Q: What does r2SCAN molecular dynamics give for the recoil ejection of OH from the surface of HBr-modified a-HfO₂ (0.8 HBr per nm² added to the bare surface) (individual trajectory after a 8.44 eV surface-normal kick toward the vacuum on OH as a whole, linked to the slab by 2 O–Hf bonds, its O located 1.17 Å below the uppermost atom, 1.19 nm² cell at 0 K) (remark: a learned potential made the glass)?
A: The Δz(OH, t = 62.64 fs) is 3.52 Å and the Δz(OH, t = 79.29 fs) is 4.02 Å.